Calculated properties

Task: estimate the DFT (r2SCAN) result for an O atom (bonded to 1 Ga and 3 Zn; 2.65 Å from the defect) at an O vacancy holding one H (charge -1; as H on metal; the missing O was bonded to 2 In and 2 Zn; nearest metals Zn at 1.6 Å, Zn at 2.2 Å, In at 2.3 Å, In at 2.6 Å and Zn at 3.1 Å) in glassy InGaZnO4 (remark: such values missed their lab check; a learned potential made the glass; it may ionize in a larger cell; metals trap two of the electrons, and in HSE06 such forms are almost never as stable as charge +1; includes a lasting rearrangement of the glass).
Answer: ¹⁷O quadrupole coupling constant (C_Q) 2.60 MHz and asymmetry parameter of the nuclear quadrupole interaction 0.21

Q: What does transition-state theory on CCSD(T)//PBE0-D3(BJ) give for the gas-phase reaction AlMe2Cl + HF → AlMeFCl + CH4 (remark: not checked against measurements; the reactants first form a complex; the barrier from the reactants' complex may be much higher)?
A: The log10 of the rate per molecule in s⁻¹ at a co-reactant partial pressure of 100 Pa and 200 °C is 4.4, the log10 of the rate per molecule in s⁻¹ at a co-reactant partial pressure of 100 Pa and 300 °C is 4.2 and the log10 of the rate per molecule in s⁻¹ at a co-reactant partial pressure of 100 Pa and 400 °C is 4.0.

Task: estimate the DD-RSH-CAM result for a Cr dopant on a Ba site (CrBa) in tetragonal barium titanium oxide (remark: the perfect host is probably unstable at 0 K; less sure for a partly filled d or f shell; this method missed its lab check).
Answer: (+3/+1) thermodynamic transition level above the valence band edge 1.23 eV, (+3/+1) thermodynamic transition level below the conduction band edge 3.13 eV, (+1/0) thermodynamic transition level above the valence band edge 2.57 eV and (+1/0) thermodynamic transition level below the conduction band edge 1.79 eV

Task: estimate the DFT (r2SCAN) result for an O atom (bonded to 1 In, 1 Ga and 1 Zn; 2.53 Å from the defect) at an O vacancy holding two H (charge +2; as one H on metal and a hydroxyl; the missing O was bonded to 2 In and 1 Zn; nearest metals In at 1.9 Å, Zn at 2.3 Å, In at 2.6 Å, Ga at 2.9 Å and Ga at 3.3 Å) in In-Ga-Zn oxide (amorphous, 3:2:1 metal atomic ratio) (remark: not checked against measurements; a learned potential made the glass; without the cell's charged background, about 0.2 eV higher per unit of positive charge; with the core hole its sign may differ).
Answer: O 1s binding energy shift without final-state effects, relative to the O average in the defect-free film -0.49 eV and ΔE_B(O 1s, initial state) with respect to the same site in the defect-free cell 0.24 eV

Task: estimate the r²SCAN+rVV10 result for the band of the rock of CH3 bonded to Si (mixed with the antisymmetric Si-C stretch of CH3 bonded to Si; the 2nd highest in wavenumber of 3 such; 2 modes per cell) at the reacting site after the step Si-H* + SiMe3(NMe2) → Si-SiMe3* + HNMe2 on Si(100)-(2×1), with one H on each dimer atom (1.2 nm² cell) (remark: the product may have lower forms).
Answer: intensity-weighted band center in the harmonic approximation 743 cm-1

Q: What does BEEF-vdW + harmonic transition-state theory on rescaled rev-vdW-DF2 geometries and vibrations give for C penetration into Nb(110) (carbon at 1.6 atoms per nm², moving from its lowest energy minimum at depths up to 2.15 Å to its lowest at depths of 2.15 to 4.3 Å)?
A: The base-10 logarithm of the rate constant in s⁻¹ at 200 °C is -4.5, the base-10 logarithm of the rate constant in s⁻¹ at 300 °C is -1.5 and the base-10 logarithm of the rate constant in s⁻¹ at 400 °C is 0.7.

Q: What does ωB97M-V/SMD//B3LYP-D4 with 12 explicit outer waters give for the aqueous [MoF(OH)3(H2O)2]⁻ ion (octahedral, S = 3/2)?
A: The total IAO charge on the outer water molecules is -0.39 e.

Q: What does r²SCAN-D4/SMD//B3LYP-D4 with no outer waters give for [Ag(H2O)5]⁺(aq) + SO4²⁻(aq) ⇌ [Ag(SO4)(H2O)3]⁻(aq) + 2 H2O (ligand, in any protonation state: sulfate) (remark: the same calculation in ωB97M-V/SMD missed its lab check; the method's mean absolute error on like measurements is 8.8 log units; a structure keeps a stray imaginary mode)?
A: The log₁₀ K_bind (25 °C) is 7.4.

Q: What does detailed balance with unit sticking on optB88-vdW//rev-vdW-DF2 give for CH3NC(CH3)NCH2 on the Al/Co-terminated (110) surface of CoAl (remark: the same calculation in rev-vdW-DF2 missed its lab check on binding energies)?
A: The log10 of the rate constant for desorption in s⁻¹ at 200 °C is -10.3, the log10 of the rate constant for desorption in s⁻¹ at 300 °C is -5.0 and the log10 of the rate constant for desorption in s⁻¹ at 400 °C is -1.2.

Q: What does r²SCAN-D4//PBE0-D3(BJ) give for the gas-phase reaction RhCp(CO)(N2) → RhCp(N2) + CO (remark: not checked against measurements)?
A: The bond-breaking enthalpy at 298 K is 237.6 kJ/mol.

Task: estimate the RPBE result for nitrogen grain-boundary diffusion along the CSL Σ5 (210)[001] symmetric tilt boundary in face-centred cubic rhodium (remark: the same calculation in r2SCAN missed its lab check).
Answer: segregation energy from the Rh lattice interior, most stable bulk site as reference (negative = stable segregation) -1.05 eV

Task: estimate the rev-vdW-DF2 result for the reaction AlH3(N(CH3)3)* → AlH2(N(CH3)3)* + H* on Al-terminated θ-CuAl2(001) precovered with 2.2 dmap per nm² (1.83 nm² cell, dmap: 1-dimethylamino-2-propoxide) (remark: this method missed its lab check on clean surfaces' barriers; the saddle has no imaginary mode on a rigid slab; the surface itself rearranges).
Answer: apparent activation barrier, referenced to the gas-phase reactant -0.40 eV

Q: What does r²SCAN-D4//ωB97X-D3(BJ) give for gaseous Ru(Me-amd)(CO)2 (name: dicarbonyl(N,N'-dimethylacetamidinato)ruthenium) (remark: not checked against measurements; a ground state's spin is unsure)?
A: The adiabatic IP is 7.06 eV.

Task: estimate the DLPNO-CCSD(T)/CBS//B3LYP-D4 plus ωB97M-V/SMD solvation result for the aqueous cleavage of the Si-N bond of SiF3-NHSiH3 (a cluster model of silicon nitride) by NH2OH (by its O) (3 further explicit waters, etchant at 1 mol/L, associative path) (remark: this method missed its lab check; the change with temperature is unreliable; another path, with a much lower barrier, may be taken instead; ωB97M-V's Si-N barriers are far below those from measured etch rates).
Answer: log10 of the per-bond transition state theory rate in s⁻¹ at 80 °C in 1 M etchant 5.4

Task: estimate the DFT (r2SCAN) result for vacancy-compensated Ca-doped Pca2₁ HfO2, Ca on 3.12% of cation sites and vacancies on 1.56% of O sites ((111)-oriented film at -3% biaxial strain, single Hf31CaO63 special quasirandom structure, lowest unconstrained polarization-switching path found for 32 formula units) (remark: not checked against measurements; the path passes a structure below both polar states).
Answer: polarization switching barrier 23.9 meV per formula unit

Q: What does hybrid DFT (HSE06) give for F_i diffusion in m-hafnium dioxide (path: the lowest for long-range travel within one plane, charge -1) (remark: not checked against measurements)?
A: The migration energy barrier is 1.41 eV, the migration volume (positive if pressure raises the barrier) is 10.6 Å^3, the strain derivative of the migration barrier for biaxial strain in the (001) plane (tensile positive) is -106 meV/% and the dE_m/dε (uniaxial stress ∥ [100], tensile ε > 0) is -96 meV/%.

Task: estimate the hybrid DFT (HSE06) result for a Ca dopant on an Al site (CaAl) in wurtzite aluminum nitride (net charge -1 e).
Answer: Ca-N bond length (3 nearest N atoms) 2.17 Å, k_stretch(Ca–N) for the 3 nearest N atoms 9.4 eV/Å², distance between Ca and its 4th closest N neighbour 2.23 Å and bond-stretching force constant k between Ca and its 4th closest N atom 7.1 eV/Å²

Q: What does r²SCAN-D4//PBE0-D3(BJ) give for the gas-phase reaction GeHMe3 → GeMe3 + H?
A: The bond-breaking enthalpy at 298 K is 346.6 kJ/mol.

Q: What does DFT (r2SCAN) give for O interstitial in amorphous In-Ga-O (In:Ga = 3:1) (at a site where it rests at charge 0 as a peroxide ion, with O bonded to In at 2.11 Å, In at 2.13 Å, and O bonded to In at 2.12 Å, Ga at 2.14 Å, Fermi level at the conduction band minimum, against ½O2) (remark: a learned potential made the glass; not checked against measurements, and a related check on crystals missed; a single hole may be bound too weakly; one site in one model)?
A: The formation energy in charge state -1 is 0.61 eV.

Task: estimate the r²SCAN+rVV10 result for wurtzite AlN with Ca on 12.5% of the cation sites and Zr on 12.5% of the cation sites (stress-free, one quasi-random Al36Ca6Zr6N48 cell, single domain) (remark: not checked against measurements).
Answer: piezoelectric tensor component e33 2.00 C/m², piezoelectric tensor component e31 -0.68 C/m², piezoelectric tensor component e15 -0.30 C/m² and piezoelectric modulus e31,f of a laterally clamped film -1.66 C/m²

Task: estimate the DD-RSH-CAM result for Bi on Ga's site in zinc-blende GaAs (F-43m).
Answer: highest stable charge q 2 e and lowest stable net charge 0.00 e

Q: What does r²SCAN+rVV10 give for a free-standing (100) film of 6 cation layers cut from rutile (P42/mnm) TiO2 (at +2% biaxial strain, bare) (remark: not checked against measurements; these methods wrongly put other TiO2 phases below rutile)?
A: The energy relative to the bulk rutile (P42/mnm) phase without strain is 351.4 meV per cation and the energy of the equally strained crystal that it was cut from relative to the bulk rutile (P42/mnm) phase without strain is 27.0 meV per cation.

Q: What does ωB97M-V//r²SCAN+rVV10 give for the reaction Cl* + SiH3Me → H* + SiH2MeCl (SiH3Me = methylsilane) on Si0.5Ge0.5(100)(2×1) at 1 ML Cl coverage (one Cl on each dimer atom) (1.22 nm² periodic slab model) (remark: not checked against measurements; one random arrangement of the alloy)?
A: The E(adsorbed products) − E(separated reactants) is -0.57 eV, the overall energy change of reaction from isolated reactants to isolated products is -0.38 eV and the ΔE_des (gaseous product) is 0.19 eV.

Q: What does r²SCAN+rVV10 give for polar orthorhombic (Pca21) HfO2 with N on 3.12% of the anion sites and compensating vacancies on 1.56% of the O sites ((111) film at 0% biaxial strain, Hf32O61N2 cell, single domain, axis 1 the long one and 3 along the polarization as counted from fluorite) (remark: not checked against measurements)?
A: The elastic stiffness coefficient c11 (Voigt notation) is 407 GPa, the elastic stiffness coefficient c22 (Voigt notation) is 411 GPa, the elastic stiffness coefficient c33 (Voigt notation) is 415 GPa, the elastic stiffness coefficient c23 (Voigt notation) is 137 GPa, the elastic stiffness coefficient c13 (Voigt notation) is 121 GPa and the elastic stiffness coefficient c12 (Voigt notation) is 157 GPa.

Task: estimate the ωB97M-V//r²SCAN+rVV10 result for clean alpha-phase Al2O3(0001) substrate after TiBr4 adsorption (not dissociated, surface concentration 0.73E14 cm-2) (remark: not checked against measurements; partly dissociated, with a bond stretched by over 18%).
Answer: binding energy to the surface (negative if bound) -3.38 eV

Q: What does RPBE//r²SCAN+rVV10 give for the reaction WCl4* → WCl3* + Cl* (further dissociation; following WCl5 → WCl4* + Cl*; the grafted W is bonded to four Mo of the surface) on bare Mo(110) surface (1.12 nm² simulation cell) (remark: not checked against measurements)?
A: The ΔE to the best-site product found is 0.13 eV.

Q: What does RPBE + transition-state theory with r²SCAN vibrations give for the Al adatom on the Al-terminated D0_22 Al3Hf(112) surface (surface atoms displaced to the lowest-energy structure found in the as-cut cell) (remark: the same calculation in r2SCAN missed its lab check on pure metals' adatoms; uses lower magnetic states in which it wasn't relaxed)?
A: The base-10 logarithm of the defect diffusion coefficient (cm²/s) across [11-1] at 300 °C is -8.0, the decimal logarithm of the thickness-weighted surface mass diffusivity δD in cm³/s at 100 °C, across [11-1], in the stoichiometric crystal is -25.0, the decimal logarithm of the thickness-weighted surface mass diffusivity δD in cm³/s at 300 °C, across [11-1], in the stoichiometric crystal is -19.4 and the decimal logarithm of the thickness-weighted surface mass diffusivity δD in cm³/s at 400 °C, across [11-1], in the stoichiometric crystal is -17.8.

Task: estimate the PBEsol + Boltzmann transport result for D022 TaNi3 (I4/mmm) (remark: the same calculation in r2SCAN missed its lab check).
Answer: electron-phonon resistivity at 373 K along [100] 10.8 uOhm cm, phonon-limited electrical resistivity along c at 373 K 15.9 uOhm cm and ρ_ph,avg at 373 K (average over directions) 12.1 uOhm cm

Task: estimate the LAK ΔSCF on r²SCAN geometries result for an O atom (bonded to 2 Ti at 1.76 to 2.13 Å and 1 Hf at 2.09 Å; 3.1 Å from the defect's centre; 2.0 Å into the monoclinic HfO2(010) from the electrode's outer plane) at Si on Hf's site (3.4 Å into the monoclinic HfO2(010) from the electrode's outer plane) in a stack of (010)-oriented monoclinic HfO2 between two (001)-oriented TiN electrodes with O added at an areal density of 7.5 nm⁻² (remark: atoms' shifts narrowly missed their lab check; one small model of the interface; the oxide's binding energies are probably too high).
Answer: O 1s BE (vs. E_F, calibrated to one measured line) 529.78 eV

Task: estimate the HISS result for a regular Si-Ge bond near the interface of SiO2 on Ge(001) (0.2 Å into the amorphous SiO2 from interface 2, total charge 0, reaction: Si-Ge + H2 → Si-H + H-Ge) (remark: one path at one site in one model; the reactants have a lower arrangement; not checked against measurements).
Answer: E_IS relative to neutral site + H2(g) 0.10 eV

Q: What does DFT-PBEsol give for Y,Si-codoped polar orthorhombic (Pca2_1) HfO2 with Y on 6.25% and Si on 3.12% of the cation sites and compensating vacancies on 1.56% of the O sites (unstressed, one Hf29Y2SiO63 special quasi-random structure, single-domain, long axis labelled 1, positive 3 along the polarization relative to the fluorite parent phase) (remark: not checked against measurements)?
A: The piezoelectric tensor component e33 is -0.83 C/m², the piezoelectric tensor component e31 is -0.92 C/m², the piezoelectric tensor component e32 is -0.97 C/m², the piezoelectric tensor component e15 is -0.01 C/m² and the piezoelectric tensor component e24 is 0.68 C/m².

Q: What does a collision-limit estimate on ωB97M-V//PBE0-D3(BJ) with Lindemann falloff give for the gas-phase reaction CH3CH(CH3)NCHCH3 → CH3CHCH3 + CH3CHN (remark: not checked against measurements)?
A: The decadic logarithm of the maximum rate coefficient in s⁻¹ at 300 °C in 100 Pa of N2 is -8.0.